We ran RPBE at r²SCAN's lattice on the Ti-Be pair (Ti_Ga–Be_Ga) in beta-Ga₂O₃ (C2/m, no. 12) (defect charge 0, Ga_4c and Ga_6c sites, C1 point symmetry) and found that its mean distance from Be to 2 O neighbours (for the defect's Be) is 1.625 Å.